DD-r²SCANH run on pyrochlore holmium stannate (remark: 4f levels left out) finished: computed band gap = 5.68 eV
rev-vdW-DF2 run on nitrosyl bromide (P2_1/c) finished: computed band gap = 1.26 eV
HSE06 hybrid DFT run on Cu2ZnSiTe2S2 (C2) finished: computed band gap = 1.83 eV
DD-r²SCANH run on Na5Nd4Si4O16F (I-4) (remark: 4f levels left out) finished: computed band gap = 8.29 eV